{"formula": "4H-SiC", "sg": "#186", "case": "nickel interstitial, 4H polytype, neutral, averaged over directions", "xc": "HSE06 (partly with r2SCAN force constants) + T-matrix and Boltzmann transport", "remark": "the same calculation in r2SCAN missed its lab check; rough, as it's largely extrapolated to long waves; from a small supercell, whose images affect the defect strongly", "lattice thermal conductivity (LTC) with 1 × 10^21 defects/cm^3 at room temperature [W/(m·K)]": 79.1}